DFT results

We ran r²SCAN on a Ga atom (bonded to 4 O; to 5 O without the defect; 2.10 Å from the defect) at an O vacancy (charge +2; the missing O was bonded to 2 Ga and 2 Zn; nearest metals Ga at 2.1 Å, Zn at 2.2 Å, Zn at 2.5 Å, Ga at 2.6 Å and Ga at 3.4 Å) in amorphous multicomponent oxide with In, Ga and Zn cations in a mole ratio of 1:2:1 (remark: such values missed their lab check; a learned potential made the glass) and found that its ⁷¹Ga C_Q is 22.0 MHz and its η (EFG) is 0.42.